First-principles data

Q: What does r2SCAN+rVV10 give for one Ar atom on free-standing monolayer 1H-MoSe₂ with O in place of one Se of the upper face (remark: r2SCAN+rVV10 missed its lab check on the few such cases measured; bonds of the sheet break open; new bonds form within the sheet; assumes that the spin changes freely)?
A: The penetration barrier from the upper-side physisorption minimum is 8.66 eV.